crystal  space group  theory  shear modulus μ [GPa]  tensile modulus [GPa]
hexagonal Rh-Sn-Bi compound Rh₃SnBi  P6̄m2  r²SCAN+rVV10  32.9  92.5
WAs2O7  P1  DFT-r2SCAN  39  101
rhombohedral sodium zirconium tantalum nitride (NaZr₂TaN₄)  R3̄m  DFT-r2SCAN  104  258
Y3Ir2In3  P-62m  DFT-r2SCAN  38  101